transition-state theory on optB88-vdW//r2SCAN+rVV10 run on a-HfO2 with an OH site density of 6.7 sites/nm², reaction O-H* + InMe3 → O-InMe2* + CH4 (InMe3 = trimethylindium) at a full inhibitor layer of aniline (bound by aniline + OH* → C6H6N* + H2O; 4.2 per nm²), less one molecule per cell,, 1.19 nm² supercell, gas pressure 10 Pa (remark: not checked against measurements; one patch of a glass that a learned potential made; with estimated vibrations) finished: Arrhenius activation energy referenced to the adsorbed state at 250 °C = 0.41 eV, lg(k/s⁻¹) for the reaction starting from the adsorbed state, 250 °C = 5.6, log10(k_−1/s⁻¹) for the reverse step at 250 °C = -6.4, kB T² d ln k_des/dT for the gaseous product at 250 °C = 0.14 eV, log10 of the desorption rate constant of the gaseous product in s⁻¹ at 250 °C = 11.6, log10 of the reaction probability at 250 °C = -3.3
transition-state theory on r2SCAN+rVV10 run on clean (0001) surface of ruthenium, reaction Ru(EtCp)2 → C14H17Ru* + H* (by C-H scission; Ru(EtCp)2 = bis(ethylcyclopentadienyl)ruthenium) at a full inhibitor layer of butylsilane (bound by SiH3(nBu) → SiC4H10* + H2; 6.3 per nm²), 1.57 nm² supercell, gas pressure 10 Pa (remark: not checked against measurements; a surface atom is drawn up, over an unknown barrier; from a constrained structure, not a true saddle; the reference layer relaxed to a lower form; with estimated vibrations) finished: Arrhenius activation energy referenced to the adsorbed state at 250 °C = 6.44 eV, log₁₀ of the Arrhenius prefactor for the surface reaction starting from the adsorbed state, in s⁻¹, at 250 °C = 12.8, lg(k/s⁻¹) for the reaction starting from the adsorbed state, 250 °C = -49.2, log10 of the reaction probability at 250 °C = -61.9
transition-state theory on optB88-vdW//r2SCAN+rVV10 run on bare TiN(100), reaction [C8H18O3P]* + Mo(CO)6 → [C8H18O3P]Mo(CO)5* + CO at a full inhibitor layer of octylphosphonic acid (bound by OctPO3H2 → PC8H18O3* + ½ H2; 5.0 per nm²), less one molecule per cell,, 1.78 nm² cell, gas at 10 Pa (remark: not checked against measurements; from a constrained structure, not a true saddle; with estimated vibrations) finished: Arrhenius activation energy referenced to the adsorbed state at 250 °C = 3.64 eV, lg(k/s⁻¹) for the reaction starting from the adsorbed state, 250 °C = -24.5, log10 of the reaction probability at 250 °C = -35.3
transition-state theory on rev-vdW-DF2//r2SCAN+rVV10 run on clean (110) surface of tungsten, reaction Si(OH)(OtBu)3 → Si(OH)(OtBu)2* + OtBu* (Si(OH)(OtBu)3 = tris(tert-butoxy)(hydroxy)silane) at a full inhibitor layer of butanethiol (bound by BuSH → C4H9S* + ½ H2; 6.1 per nm²), less one molecule per cell,, 1.48 nm² supercell, gas pressure 10 Pa (remark: not checked against measurements; a surface atom is drawn up, over an unknown barrier; from a constrained structure, not a true saddle; the reference layer relaxed to a lower form; with estimated vibrations) finished: Arrhenius activation energy referenced to the adsorbed state at 250 °C = 7.26 eV, lg(k/s⁻¹) for the reaction starting from the adsorbed state, 250 °C = -58.4, log10 of the reaction probability at 250 °C = -72.9